Simulation summary

formula & space group & theory & result & experiment \\
\hline
CoPdTiZn & No. 99 & r2SCAN meta-GGA & Bader volume averaged over Ti sites 9.6 Å3; Bader volume averaged over Co sites 14.6 Å3; Bader volume averaged over Pd sites 18.3 Å3; Bader volume averaged over Zn sites 12.2 Å3 & - \\
O6Si2Ti & No. 15 & r²SCAN shifted to the HSE06 gap & long-wavelength limit of the optical refractive index n∞ 1.80; electronic contribution to the dielectric constant 3.24; real refractive index (589 nm) 1.83; birefringence Δn at long wavelengths 0.085; birefringence value (Δn) at λ = 589 nm 0.096; Abbe no. 34 & - \\
Co13Ni2 & No. 2 & r2SCAN meta-GGA & elastic stiffness constant C45 -49.9 GPa; elastic stiffness constant C46 1.1 GPa; elastic stiffness constant C56 -0.6 GPa & - \\
Rh2O3(II)-type gallium oxide & - & GW (G₀W₀@r²SCAN) & theoretical minimum direct energy gap 5.01 eV; quasiparticle weight at the valence band maximum 0.79; quasiparticle residue at the bottom of the conduction band 0.84; theoretical band gap with SOC 4.82 eV; theoretical direct band gap with SOC 5.01 eV & Ga2O3 (C2/m): band gap 4.9 eV (direct); Ga2O3 (β, C2/m): smallest direct gap 4.9 eV (ARPES) \\